Task: estimate the r2SCAN+rVV10 result for a Cl atom (bonded to Si; accepting an H bond from O; one of 2 alike) of intact adsorbed Si(nPr)Cl3 on amorphous Al2O3 with 7.2 OH per nm² (coverage 0.90 per nm²) (remark: one small patch, and a learned potential made the glass; the surface is metastable, as it has a lower form; at best metastable, as a reacted form is lower; a bond of the surface opens).
Answer: chlorine–silicon bond length 2.37 Å, H-to-acceptor distance in the hydrogen bond received from oxygen 2.21 Å and vertical distance above the highest heavy atom of the adsorbate-free surface -0.9 Å

Task: estimate the harmonic transition-state theory on rev-vdW-DF2 result for the reaction Ni(tmeda)(CH3)Cl* + H* → Ni(tmeda)Cl* + CH4* on Al/Ni-terminated NiAl(110) (tmeda: tetramethylethylenediamine) (remark: this method missed its lab check on barriers).
Answer: log10 kb (s⁻¹ per site, unit coverages) at 300 °C 0.7

Task: estimate the PBE0-D3(BJ)//ωB97X-D3(BJ) result for the gas-phase dissociative ionization e⁻ + SiMe3(OAc) → SiMe2(OAc)⁺ + CH3 + 2 e⁻ (remark: not checked against measurements).
Answer: 0 K thermochemical threshold energy 9.08 eV

Q: What does harmonic transition-state theory on rev-vdW-DF2 give for the H-transfer step from adsorbed IrHCl2 to the Ir(111) surface, IrHCl2* → IrCl2* + H* (remark: this method missed its lab check on barriers; a bond is so stretched that an adsorbate may be little more than its pieces)?
A: The log10 kb (s⁻¹ per site, unit coverages) at 300 °C is 10.2.